Zn6S3SeTe2 (P3m1, no. 156) by LDA → density 5.267 g/cm³, mean distance to the nearest neighbour 2.357 Å, lattice constant a 3.929 Å, lattice constant c 19.40 Å, mean distance from the Zn site to its 4 nearest neighbours 2.417 Å
bismuth manganese trioxide (R3, no. 146) by PBE (remark: not the ground state) → density 8.245 g/cm³, mean distance to the nearest neighbour 2.030 Å, lattice constant a 5.601 Å, lattice constant c 13.87 Å, mean distance from the Mn site to its 6 nearest neighbours 2.042 Å [experiment: BiMnO3 (perovskite): density 8.43 g/cm³ (from unit-cell volume)]
W2TaSi6 (C2/m, no. 12) by PBE → density 9.451 g/cm³, mean distance to the nearest neighbour 2.640 Å, lattice constant a 8.604 Å, lattice constant b 3.239 Å, lattice constant c 9.762 Å, β of the conventional cell 112.1 °
CdMgS2 (R3m) by PBE → density 3.399 g/cm³, mean distance to the nearest neighbour 2.490 Å, lattice constant a 4.112 Å, lattice constant c 20.10 Å, mean distance from the Mg site to its 4 nearest neighbours 2.481 Å
Li4Ti2PbSiO10 (P-4m2) by PBEsol → density 4.275 g/cm³, mean distance to the nearest neighbour 1.829 Å, lattice constant a 6.693 Å, lattice constant c 4.498 Å, mean distance from the Pb site to its 4 nearest neighbours 2.047 Å
ordered AlAs0.4Sb0.6 (R3m, no. 160) by PBE → density 3.923 g/cm³, mean distance to the nearest neighbour 2.577 Å, lattice constant a 4.268 Å, lattice constant c 52.31 Å, mean distance from the Al site to its 4 nearest neighbours 2.616 Å
ZrNbC2 (R-3m) by PBEsol → density 7.326 g/cm³, mean distance to the nearest neighbour 2.259 Å, lattice constant a 3.214 Å, lattice constant c 15.82 Å, mean distance from the Zr site to its 6 nearest neighbours 2.313 Å
MgCd4O5 (R3m) by PBE → density 5.779 g/cm³, mean distance to the nearest neighbour 2.148 Å, lattice constant a 3.535 Å, lattice constant c 44.13 Å, mean distance from the Cd site to its 4 nearest neighbours 2.209 Å
YSc2AlN4 (I4/mmm, no. 139) by r2SCAN → density 4.681 g/cm³, mean distance to the nearest neighbour 2.142 Å, lattice constant a 4.596 Å, lattice constant c 8.795 Å, mean distance from the Al site to its 6 nearest neighbours 2.203 Å
SrPbZr2O6 (P4/mmm, no. 123) by r2SCAN → density 6.645 g/cm³, mean distance to the nearest neighbour 2.244 Å, lattice constant a 4.152 Å, lattice constant c 8.309 Å, mean distance from the Zr site to its 6 nearest neighbours 2.077 Å
CdCu3S4 (P3m1, no. 156) by PBEsol → density 4.799 g/cm³, mean distance to the nearest neighbour 2.268 Å, lattice constant a 3.725 Å, lattice constant c 24.83 Å, mean distance from the Cu site to its 4 nearest neighbours 2.250 Å
tetragonal lead titanium oxide (P4mm, no. 99) by PBE → density 7.162 g/cm³, mean distance to the nearest neighbour 1.993 Å, lattice constant a 3.842 Å, lattice constant c 4.760 Å, mean distance from the Pb site to its 12 nearest neighbours 2.930 Å [experiment: density 7.82 g/cm³ (macedonite, tetragonal, natural mineral), a = 3.9, c = 4.142 Å (tetragonal perovskite, 298 K, X-ray powder diffraction)]
Mg2CuO3 (P-3m1, no. 164) by PBEsol → density 4.747 g/cm³, mean distance to the nearest neighbour 2.096 Å, lattice constant a 2.987 Å, lattice constant c 7.251 Å, mean distance from the Cu site to its 6 nearest neighbours 2.121 Å
LiAg2AsO4 (I-42m, no. 121) by PBE → density 5.428 g/cm³, mean distance to the nearest neighbour 1.959 Å, lattice constant a 6.287 Å, lattice constant c 5.597 Å, mean distance from the Li site to its 8 nearest neighbours 2.602 Å
Ni5Zn4Sn (P4/mmm) by PBE → density 8.656 g/cm³, mean distance to the nearest neighbour 2.543 Å, lattice constant a 2.983 Å, lattice constant c 14.52 Å, mean distance from the Sn site to its 8 nearest neighbours 2.710 Å
Zn6SSe5 (R3, no. 146) by r2SCAN → density 5.107 g/cm³, mean distance to the nearest neighbour 2.404 Å, lattice constant a 6.870 Å, lattice constant c 19.55 Å, mean distance from the Zn site to its 4 nearest neighbours 2.435 Å